Computed values

PBEsol+DMFT predicts that Fe7Co [Fm-3m] has a largest long-lived d-shell local moment in the paramagnetic state of 0.704 μB, a maximum equal-time d-shell moment of 1.949 μB and a mass enhancement factor of 1.941.
MACE-MPA-0 (machine-learned potential) predicts that Ga2FeTe4 [P-42m] (remark: not the ground state) has a Hill-averaged shear modulus GH of 17.83 GPa, an E_Hill of 45.54 GPa, an elastic stiffness constant C11 of 49.90 GPa, an elastic stiffness constant C12 of 26.24 GPa, an elastic stiffness constant C13 of 27.01 GPa and an elastic stiffness constant C33 of 45.76 GPa.
AM05 gives Ni3Fe2 [I4/mmm] a calculated Eg of 0.00 eV.
HSE06 predicts that VPd2 [Immm] has a N(E) within ~0.2 eV of EF of 0.633 states/eV per atom and a mean Fermi velocity ⟨vF⟩ of 5.335 10⁵ m/s.
PET-OMat-S (machine-learned potential) gives In3Ge [I4/mmm] (remark: doubtful: it relaxed to a cell whose proportions differ from the given one's by over 8%) a softest optical mode frequency at q = 0 (negative if unstable) of 33.91 1/cm.
PBEsol gives AlGaNP [P-4m2] an elastic Debye temperature θD of 539.9 K.
PBEsol gives CrFe4Co [F-43m] (remark: doubtful) a N(E) within ~0.2 eV of EF of 0.908 states/eV per atom, a spin polarization near the Fermi level of -5.86 %, a Hill-averaged shear modulus GH of 129.2 GPa, an E_Hill of 317.1 GPa, an elastic stiffness constant C11 of 333.1 GPa and an elastic stiffness constant C12 of 124.5 GPa.
AM05+U predicts that NbCu3Se3Te [R3m] has a hole eff. mass (directional harmonic avg.) of 0.530 m₀.
HSE06 gives BiAgPb [P63mc] a softest optical mode frequency at q = 0 (negative if unstable) of 31.67 1/cm.
BLYP predicts that MnInCaF6 [P312] has a calculated Eg of 0.00 eV.
RPA@r²SCAN gives AlBNAs [Pmm2] a formation enthalpy of -0.24 eV atom⁻¹.
r2SCAN predicts that cadmium pyroarsenate (Cd2As2O7) [C2/c] has a highest zone-center phonon frequency of the computed cell of 948.8 1/cm.
PET-OMat-S (machine-learned potential) gives TiSi4C5 [Cm] a cell volume per atom of 11.2 A^3/atom.
r2SCAN gives Cu2NiSi [I-4m2] an elastic Debye temperature θD of 382.2 K.
PBEsol gives Ga5PAs2Sb2 [R3m] a formation enthalpy of -0.21 eV atom⁻¹.
SCAN+rVV10 predicts that monoclinic niobium ditelluride has a N(E) within ~0.4 eV of EF of 0.373 states/eV per atom.
r²SCAN+rVV10 predicts that ZnPb2O2I2 [C2/m] (on the lattice of Pb2CdO2I2) has a softest optical mode frequency at q = 0 (negative if unstable) of 42.57 1/cm.
PBEsol+DMFT gives Ru2MoW [P4/mmm] a largest long-lived d-shell local moment in the paramagnetic state of 0.145 μB, a maximum equal-time d-shell moment of 1.769 μB and a mass enhancement factor of 1.143.
PBEsol predicts that Al2GaIn5O12 [P1] (+3% biaxial strain in the (100) plane) has a static dielectric constant ε0 of 13.7.
r2SCAN predicts that YSH [P-6m2] (-0.8% biaxial strain in the (11-20) plane) has a cell volume per atom of 15.0 A^3/atom.
PET-OMat-S+D3(BJ) (machine-learned potential) gives Mg2CdHg4S7 [R3m] a bulk modulus B0 of 56 GPa.
LAK predicts that AlInSb2 [P-4m2] (-0.8% biaxial strain in the (001) plane) has a strain energy Es of 1.895 meV/atom and an average of the two in-plane principal stresses (tension taken as positive) of -0.667 GPa.
PBEsol gives GaSnKF6 [P312] a formation enthalpy of -2.52 eV atom⁻¹.
revTPSS gives VNa3H6 [R-3] a N(E) within ~0.2 eV of EF of 0.551 states/eV per atom, a spin polarization near the Fermi level of 100 % and a highest spin moment of any atom of 1.753 μB.
r2SCAN predicts that calcium peroxide (CaO2) [Pna21] (-1% biaxial strain in the (001) plane) has a static dielectric constant ε0 of 8.7.
PET-OMat-S (machine-learned potential) predicts that FePdPt2 [P4/mmm] (-0.75% uniaxial strain along [110]) (remark: without LO-TO splitting) has a highest optical phonon frequency at Γ of 205 1/cm.
PBEsol gives Ru3Ir [P63/mmc] an elastic stiffness constant C33 of 744.4 GPa, an elastic stiffness constant C44 of 187.3 GPa, a highest zone-center phonon frequency of the computed cell of 258.1 1/cm, a mixing energy relative to Ru and Ir in the P63/mmc structure of -77.53 meV/atom, a Hill-averaged Poisson ratio of 0.253 and a longitudinal sound velocity vl (polycrystalline) of 6.532 km/s.
r2SCAN gives InLaS2 [R-3m] (remark: without LO-TO splitting) a highest optical phonon frequency at Γ of 238 1/cm.
r²SCAN+SOC predicts that SnZnAuRu [F-43m] has a N(E) within ~0.2 eV of EF of 0.710 states/eV per atom and a mean Fermi velocity ⟨vF⟩ of 4.676 10⁵ m/s.
TASK gives Zn3HgCsAs3 [Pmm2] (remark: doubtful: the gap is so narrow that the bands may be crossed or inverted) a calculated Eg of 0.12 eV.
PBEsol+D3(BJ) predicts that HgZnGe2Bi4 [I-4] (remark: doubtful: it includes the strain energy of another functional's geometry) has a formation enthalpy of 0.27 eV atom⁻¹.
r2SCAN gives Ta2WO8 [Cm] (+2.25% biaxial strain in the (001) plane, other dimensions held) (remark: without LO-TO splitting) a highest optical phonon frequency at Γ of 907 1/cm.